Computed values

According to r2SCAN, V3WCr (C2/m, no. 12) has a V 3d orbital occupancy per atom of 4.0, a mean energy of the filled vanadium 3d states measured from the Fermi level of -1.41 eV, a W 5d orbital occupancy per atom of 5.0, a mean energy of the filled tungsten 5d states measured from the Fermi level of -2.49 eV, a Cr 3d orbital occupancy per atom of 5.3 and a mean energy of the filled chromium 3d states measured from the Fermi level of -1.68 eV.

According to r2SCAN, SrPtGe2 (R-3m, no. 166) has a reflectance at a wavelength of 450 nm of 37 %, a reflectance at a wavelength of 550 nm of 42 %, a reflectance at a wavelength of 633 nm of 47 % and a reflectance at a wavelength of 650 nm of 47 %.

According to r2SCAN, Li4ScSbO6 (C2) has an energy above hull (E_hull) of 8 meV per atom, an energy of cohesion of 4.92 eV atom⁻¹, a ρ of 4.13 g/cc and a SOC-corrected formation energy of -2.419 eV atom⁻¹.

According to r2SCAN, Y3Ir2 (P-3m1, no. 164) has an Y 4d orbital occupancy per atom of 2.0, a mean energy of the filled yttrium 4d states measured from the Fermi level of -2.24 eV, an Ir 5d orbital occupancy per atom of 8.1 and a mean energy of the filled iridium 5d states measured from the Fermi level of -2.43 eV.

At the r2SCAN+rVV10 level, Cs2ZnNp2S6 (C2/m) shows a density of states effective mass for electrons of 9.2 m_0, a 300 K effective density of conduction-band states NC of 7e+20 per cm³, a spacing of the two lowest conduction bands in the spin channel of the CBM of 0.02 eV, a hole effective mass mp* of 28 m_0, a valence band DOS mass of 13 m_0 and a valence-band effective DOS at 300 K of 1.2e+21 per cm³.

At the r2SCAN level, Co2SnGe (P21/c, no. 14) shows a Co 3d orbital occupancy per atom of 8.0, a mean energy of the filled cobalt 3d states measured from the Fermi level of -1.44 eV, a Sn 5s orbital occupancy per atom of 1.4, a mean energy of the filled tin 5s states measured from the Fermi level of -7.37 eV, a Sn 5p orbital occupancy per atom of 2.6 and a mean energy of the filled tin 5p states measured from the Fermi level of -3.41 eV.

At the r2SCAN level, SrLaIr2Ga2 (P-3m1, no. 164) shows an electric field gradient Vzz at Sr of -6.76 ×10²¹ V/m², a strontium electric field gradient (EFG) asymmetry parameter of 0.00, a modulus of the strontium nuclear quadrupole coupling e²Qq/h of 49.8 MHz, a highest ν_NQR(Sr) of 8.30 MHz, an electric field gradient Vzz at La of -11.5 ×10²¹ V/m² and a lanthanum electric field gradient (EFG) asymmetry parameter of 0.00.

At the r2SCAN+rVV10 level, K2TlGaBr4 (P2/m, no. 10) shows a distance between the nearest gallium and bromine atoms of 3.20 Å, a distance between the nearest potassium and bromine atoms of 3.21 Å and a distance between the nearest thallium and bromine atoms of 3.28 Å.

According to r2SCAN, Ba2AgCuS2F2 (P-4m2, no. 115) has a distance between the nearest silver and sulfur atoms of 2.57 Å, a distance between the nearest copper and sulfur atoms of 2.57 Å and a distance between the nearest barium and fluorine atoms of 2.62 Å.

At the r2SCAN level, Y2GeO4(CO3) (P-1, no. 2) shows an Y 4d orbital occupancy per atom of 1.1, a normalized first moment of the occupied Y 4d projected density of states about the VBM of -3.30 eV, a Ge 4s orbital occupancy per atom of 0.5, a normalized first moment of the occupied Ge 4s projected density of states about the VBM of -6.96 eV, a Ge 4p orbital occupancy per atom of 1.0 and a normalized first moment of the occupied Ge 4p projected density of states about the VBM of -4.17 eV.

According to r2SCAN+U, Y2FeIrO7 (Imma, no. 74) has a calculated width of the forbidden gap in the insulating spin sub-band of 1.99 eV.

At the HSE06 level, BaAg2GeTe3S (P1, no. 1) shows a calculated Eg (direct) of 0.63 eV, a calculated Eg (with SOC) of 0.65 eV and a calculated lowest direct energy gap with spin–orbit effects of 0.65 eV.

According to r2SCAN + spin-orbit coupling, Ti3TaCo4 (R-3m) has a MCA constant of 0.49 MJ/m³, a magneto-crystalline anisotropy energy E_MCA of 0.083 meV per magnetic atom, a magnetocrystalline anisotropy field μ₀H_A of 2.5 T, a hardness parameter κ of 1.60, a theoretical limit of the magnetic energy product (BH)_max of 48 kJ/m³ and a total spin magnetisation (μ₀M_spin) of 0.49 T.

At the r2SCAN level, Ta3Ni2Si (Fd-3m) shows an unscreened intraband plasma energy of 1.63 eV, a localised surface plasmon Q factor (−ε1/ε2) for 633 nm light of 0.05, an αs (opaque sample) of 40 %, a VLT (10 nm film) of 23 % and a mean imaginary part of the interband dielectric function from 800 to 2500 nm of 59.

According to r2SCAN, TiTaNb3 (C2/m) has an unscreened intraband plasma energy of 5.11 eV, a smallest principal Drude plasma energy ħω_p of 4.54 eV, a first (lowest) plasmon energy of 10.29 eV, a localised surface plasmon Q factor (−ε1/ε2) for 633 nm light of 0.33, an αs (opaque sample) of 31 % and a VLT (10 nm film) of 28 %.

According to r2SCAN, Sc2MnAl3 (R-3m) has a shear modulus of 75.6 GPa, an elastic modulus of 177 GPa, a ν of 0.17, a ρ of 3.53 g/cc, a bulk modulus of 90.2 GPa and a universal elastic anisotropy (AU) of 0.00.